DFT results

r2SCAN meta-GGA gives trigonal Ca3 Ga1 Zn2 [P-3m1, #164] a distance between the nearest calcium and gallium atoms of 3.14 Å and a distance between the nearest calcium and zinc atoms of 3.15 Å.

r2SCAN+U+rVV10 predicts that tetragonal Cu1 F20 Sb2 Xe4 [I-4, #82] has a distance between the nearest antimony and fluorine atoms of 1.89 Å, a distance between the nearest copper and fluorine atoms of 1.92 Å and a distance between the nearest xenon and fluorine atoms of 1.95 Å.

r2SCAN meta-GGA predicts that tetragonal Al2 Cu1 Pd9 [P4/mmm, #123] has a distance between the nearest palladium and aluminum atoms of 2.71 Å, a shortest Pd–Pd distance of 2.72 Å and a distance between the nearest palladium and copper atoms of 2.73 Å.

r2SCAN meta-GGA predicts that tetragonal La1 Pt1 Si3 [I4mm, #107] has a distance between the nearest platinum and silicon atoms of 2.43 Å and a distance between the nearest lanthanum and silicon atoms of 3.17 Å.